Calculated properties

According to rev-vdW-DF2, the reaction Si2H6* → 2 SiH3* on Ru/Si-terminated CsCl-type RuSi(110) precovered with 12.3 F per nm² (supercell area of 0.97 nm²) (remark: not checked against measurements; the surface itself rearranges; the layer rearranges into a lower form than its reference; an adsorbed state may be short-lived; it may split as it lands; the layer has a lower arrangement that the search missed; may include a further rebuilding of the surface) has a reaction energy with each species adsorbed separately of -0.54 eV.
At the DFT-r2SCAN level, an ordered alloy formed by replacing 1 out of every 16 W atoms with Te in tungsten (space group Im$\bar{3}$m) (W$_{15}$Te cell in Pm-3m, no net charge, uniaxial-stress tension in [100], other stress components zero) shows a d(W–W) (most elongated W–W bond, tensile strain ε = 0%) of 3.222 Å, a d(W–W) (most elongated W–W bond, tensile strain ε = 1%) of 3.258 Å, a d(W–W) (most elongated W–W bond, tensile strain ε = 2.5%) of 3.311 Å, a d(W–W) (most elongated W–W bond, tensile strain ε = 5%) of 3.401 Å, a d(W–W) (most elongated W–W bond, tensile strain ε = 7.5%) of 3.492 Å and a d(W–W) (most elongated W–W bond, tensile strain ε = 10%) of 3.587 Å.
According to r2SCAN ΔSCF on r2SCAN+rVV10 geometries, a C atom (bonded to 3 H and N; one of 2 alike) of intact adsorbed SiMe3(NMe2) on clean Pd(111) (areal coverage of 0.95 per square nanometer) (remark: its lab check passed, but had no case like this) has an E$_{B}$(C 1s) (E$_{F}$ = 0, calibrated to one experimental line) of 285.15 eV.
At the DD-r2SCAN level, B on Si's site next to Pt on Si's site in diamond cubic Si (space group Fd-3m) (net spin 1 μB at charge 0 and 0 μB at charge -1) (remark: such values missed their lab check) shows a lattice relaxation energy in charge state 0, starting from the relaxed structure of charge state -1 of 0.09 eV, an electron–phonon coupling strength (Huang–Rhys factor) in charge state 0, from the geometry of charge state -1 of 3.9, an energy of the effective phonon mode at charge 0, 1D configuration coordinate for the 0/-1 transition of 23 meV, a lattice relaxation energy in charge state -1, starting from the relaxed structure of charge state 0 of 0.09 eV, an electron–phonon coupling strength (Huang–Rhys factor) in charge state -1, from the geometry of charge state 0 of 4.0 and an energy of the effective phonon mode at charge -1, 1D configuration coordinate for the 0/-1 transition of 24 meV.